hybrid DFT (HSE06) gives Ti2ZrScAs2 (No. 107) (constrained to the ScZrTi2Sb2 lattice) (remark: without LO-TO splitting) a highest zone-center phonon frequency of 272 cm⁻¹.
PET-MAD-S 1.6+D3(BJ) (machine-learned potential) gives HfSn3O8 (No. 115) (at p = 2.5 GPa) (remark: without LO-TO splitting) a highest zone-center phonon frequency of 781 cm⁻¹.
EAM (force field) gives Ag4PtPd4 (No. 139) (remark: without LO-TO splitting) a highest zone-center phonon frequency of 178 cm⁻¹.
hybrid DFT (HSE06) predicts that AuRb2Cl (No. 63) (uniaxial strain ε = -2.4% along [010]) (remark: without LO-TO splitting) has a highest zone-center phonon frequency of 156 cm⁻¹.
DFT (r2SCAN) predicts that Ni5Ta (No. 189) (remark: without LO-TO splitting) has a highest zone-center phonon frequency of 295 cm⁻¹.
PET-OMat-S (machine-learned potential) gives Ga2AgAu2 (No. 164) (remark: without LO-TO splitting) a highest zone-center phonon frequency of 175 cm⁻¹.
r2SCAN+D3(BJ) gives rubidium hydrosulfide (No. 63) ((001) biaxial strain, ε = +2%) (remark: without LO-TO splitting) a highest zone-center phonon frequency of 2641 cm⁻¹.
DFT (LDA) predicts that Rb4SeTe (R-3m) (remark: without LO-TO splitting) has a highest zone-center phonon frequency of 116 cm⁻¹.
PBEsol+D4 predicts that NaCsPH (No. 156) (remark: without LO-TO splitting) has a highest zone-center phonon frequency of 2154 cm⁻¹.
HSE06+D3(BJ) predicts that Nb2TaTe6H3 (No. 8) (remark: without LO-TO splitting) has a highest zone-center phonon frequency of 1127 cm⁻¹.
DFT (r2SCAN) gives RhAg2RbF6 (No. 148) ((11-20) biaxial strain, ε = +0.8%) (remark: without LO-TO splitting) a highest zone-center phonon frequency of 515 cm⁻¹.
DFT-PBEsol gives Pt3Hf5 (No. 115) (uniaxial strain ε = +1% along [001]) (remark: without LO-TO splitting) a highest zone-center phonon frequency of 233 cm⁻¹.
DFT-PBEsol predicts that AlCsS2 (No. 15) (uniaxial strain ε = +1.6% along [010]) (remark: without LO-TO splitting) has a highest zone-center phonon frequency of 517 cm⁻¹.
DFT-PBEsol predicts that MgK2GeCl6 (No. 148) (remark: without LO-TO splitting) has a highest zone-center phonon frequency of 270 cm⁻¹.
r2SCAN+D3(BJ)-ATM gives ferroelectric lithium tantalate (No. 161) (remark: without LO-TO splitting) a highest zone-center phonon frequency of 921 cm⁻¹.
DFT-PBEsol gives MgHg3Te4 (R3m) (remark: without LO-TO splitting) a highest zone-center phonon frequency of 250 cm⁻¹.